DFT results

revTPSS run on Sr₂PbB₃P₃O₁₅ (C2) (remark: doubtful: it includes the strain energy of another functional's geometry) finished: formation energy = -2.49 eV atom⁻¹